Crystal & Case & Functional & Remark & Result \\
\hline
nickel vacancy in amorphous Ni$_{50}$Ta$_{50}$ & averaged over the different sites & DFT (r2SCAN) & not checked against measurements; a learned potential made the glass; only 2 sites gave a value; sites were chosen for an easy hop of the host's atom & formation energy under Ni-rich conditions (μ_Ni set to bulk Ni) 1.20 eV \\
a-Si$_3$N$_4$ with 4.3 NH$_2$/nm² and 4.3 NH/nm² & reaction [CH3O3S]* + Ru(EtCp)2 → EtCp* + [CH3O3S]Ru(EtCp) (Ru(EtCp)2 = bis(ethylcyclopentadienyl)ruthenium) at a full inhibitor layer of methanesulfonic acid (bound by MeSO3H + NH2* → CH3SO3* + NH3; 3.4 per nm²), 1.16 nm² supercell, gas pressure 10 Pa & transition-state theory on rev-vdW-DF2//r2SCAN+rVV10 & not checked against measurements; from a constrained structure, not a true saddle; its edge-sharing tetrahedra may be unusually reactive; one patch of a glass that a learned potential made; the slab has a lower form; with estimated vibrations & lg(k/s⁻¹) for the reaction starting from the adsorbed state, 250 °C -43.5 \\
amorphous In-Ga oxide (In:Ga = 1:1) & H atom (neighbours Ga at 1.60 Å (which has 3 O), In at 1.92 Å (5 O); nearest O at 2.37 and 2.51 Å) at interstitial H (charge -1; as H on metal; nearest metals Ga at 1.6 Å, In at 1.9 Å, Ga at 2.7 Å, In at 2.9 Å and Ga at 3.0 Å) & DFT (r2SCAN) & such values missed their lab check, which had only other elements; a learned potential made the glass; usually not the lowest form at this charge & ²H QCC (C_Q) 0.101 MHz; quadrupolar asymmetry 0.03 \\
amorphous In-Ga oxide (In:Ga = 3:1) & O atom (neighbours In at 2.11 Å (which has 4 O), In at 2.19 Å (6 O), In at 2.27 Å (6 O), In at 2.45 Å (5 O); 2.59 Å from the defect) at an O vacancy (charge +2; the missing O was bonded to 3 In; nearest metals In at 2.3 Å, In at 2.5 Å, In at 2.6 Å, In at 2.6 Å and Ga at 3.5 Å) & r2SCAN with half a core hole & such values missed their lab check; a learned potential made the glass & defect-induced shift of the same atom's O K-edge onset -0.54 eV; O K-edge absorption centroid shift relative to the same atom without the defect -0.40 eV \\